Calculated properties

According to r2SCAN, ErCd2 (space group P6/mmm) has a density ρ of 9.22 g/cc, a formation energy with respect to competing phases of -24 meV atom⁻¹ and a density of states at the Fermi energy of 0.62 per eV per atom.

According to r2SCAN, KNbTeO6 (space group Ima2) has a density ρ of 4.33 g/cc and a cohesive energy of 4.99 eV atom⁻¹.

According to r2SCAN, Sc4TiGe3 (space group P-31m) has a density ρ of 4.80 g/cc, a formation energy with respect to competing phases of 9 meV atom⁻¹, a cohesive energy of 4.93 eV atom⁻¹ and a density of states at the Fermi energy of 0.52 per eV per atom.

At the SCAN level, Mn3SbON3 (space group R3m) shows a density ρ of 5.40 g/cc and a density of states at the Fermi energy of 0.05 per eV per atom.

At the r2SCAN level, Ni3Ga3Al (space group R3m) shows a density ρ of 7.51 g/cc, a formation energy with respect to competing phases of 50 meV atom⁻¹, a cohesive energy of 4.17 eV atom⁻¹ and a density of states at the Fermi energy of 0.44 per eV per atom.

According to r²SCAN+rVV10, Y2WO6 (space group P212121) has a density ρ of 6.56 g/cc, a formation energy with respect to competing phases of 22 meV atom⁻¹ and a cohesive energy of 7.15 eV atom⁻¹. In the lab, Y2WO6 (P21/m) shows a density of 6630 kg/m³, or 6.63 g/cm³.

According to r2SCAN, KCoB3O6 (space group C2221) has a density ρ of 2.35 g/cc, a formation energy with respect to competing phases of 103 meV atom⁻¹ and a cohesive energy of 5.98 eV atom⁻¹.

At the r2SCAN level, LuVO4 (space group P21/c) (no spin) shows a density ρ of 6.69 g/cc and a cohesive energy of 6.52 eV atom⁻¹. Experiment gives LuVO4 (zircon-type, I41/amd) a density of 6.266 g/cm³ (single crystal, 296 K, X-ray density, single-crystal X-ray diffraction).

At the r2SCAN level, CeScSb2 (space group R-3m) shows a density ρ of 6.02 g/cc, a formation energy with respect to competing phases of 24 meV atom⁻¹, a cohesive energy of 4.52 eV atom⁻¹ and a density of states at the Fermi energy of 0.39 per eV per atom.

According to r2SCAN, Ti2Fe3Si (space group P63/mmc) has a density ρ of 6.25 g/cc, a formation energy with respect to competing phases of -46 meV atom⁻¹, a cohesive energy of 5.16 eV atom⁻¹ and a density of states at the Fermi energy of 0.36 per eV per atom.

At the r2SCAN level, BaEr3Co7Si7 (space group P4/nmm) shows a density ρ of 7.17 g/cc, a formation energy with respect to competing phases of 2 meV atom⁻¹ and a density of states at the Fermi energy of 0.41 per eV per atom.

According to r2SCAN, KNiCr4S8 (space group C2/m) has a density ρ of 3.68 g/cc, a formation energy with respect to competing phases of 26 meV atom⁻¹, a cohesive energy of 4.09 eV atom⁻¹ and a density of states at the Fermi energy of 0.15 per eV per atom.

According to r2SCAN, Ti35N36 (space group P2/m) has a density ρ of 5.33 g/cc, a formation energy with respect to competing phases of 2 meV atom⁻¹, a cohesive energy of 6.66 eV atom⁻¹ and a density of states at the Fermi energy of 0.39 per eV per atom.

At the r2SCAN level, Ca5Al2 (space group Ibam) shows a density ρ of 1.89 g/cc, a formation energy with respect to competing phases of 24 meV atom⁻¹, a cohesive energy of 2.68 eV atom⁻¹ and a density of states at the Fermi energy of 0.34 per eV per atom.

According to r²SCAN+rVV10, B14As3P11 (space group C2) has a density ρ of 3.54 g/cc, a formation energy with respect to competing phases of 9 meV atom⁻¹ and a cohesive energy of 5.28 eV atom⁻¹.

According to r2SCAN, Y6Ge4SiTe (space group Cmcm) has a density ρ of 5.73 g/cc, a formation energy with respect to competing phases of 55 meV atom⁻¹, a cohesive energy of 4.99 eV atom⁻¹ and a density of states at the Fermi energy of 0.47 per eV per atom.

At the r2SCAN level, Hf3NbSi4As4 (space group Pmma) shows a density ρ of 8.33 g/cc, a formation energy with respect to competing phases of 17 meV atom⁻¹, a cohesive energy of 5.36 eV atom⁻¹ and a density of states at the Fermi energy of 0.28 per eV per atom.

According to r2SCAN, NiPt2Zn (space group P4/mmm) has a density ρ of 15.66 g/cc, a formation energy with respect to competing phases of 18 meV atom⁻¹, a cohesive energy of 4.74 eV atom⁻¹ and a density of states at the Fermi energy of 0.54 per eV per atom.

At the r2SCAN level, Ga2GeO5 (space group Pnma) shows a density ρ of 5.10 g/cc, a formation energy with respect to competing phases of 33 meV atom⁻¹ and a cohesive energy of 4.92 eV atom⁻¹. When Ga2GeO5 (Pnnm) is measured, the density is 4.98 g/cm³.

According to r2SCAN, Bi4Ti12N9 (space group C2/m) has a density ρ of 6.72 g/cc, a cohesive energy of 5.77 eV atom⁻¹ and a density of states at the Fermi energy of 0.457 per eV per atom.

According to r2SCAN, In3Sb4Se3 (space group P-3m1) has a density ρ of 5.26 g/cc, a formation energy with respect to competing phases of 17 meV atom⁻¹ and a cohesive energy of 2.88 eV atom⁻¹.

At the r2SCAN level, Y3InO6 (space group R-3) shows a density ρ of 5.47 g/cc, a formation energy with respect to competing phases of 9 meV atom⁻¹ and a cohesive energy of 6.52 eV atom⁻¹.

According to r2SCAN, NaAu2In3 (space group Cmcm) has a density ρ of 9.31 g/cc, a formation energy with respect to competing phases of 50 meV atom⁻¹, a cohesive energy of 2.83 eV atom⁻¹ and a density of states at the Fermi energy of 0.35 per eV per atom.

According to r2SCAN, Sr23HgSi8O40 (space group P4) has a density ρ of 4.96 g/cc, a formation energy with respect to competing phases of 19 meV atom⁻¹ and a cohesive energy of 5.82 eV atom⁻¹.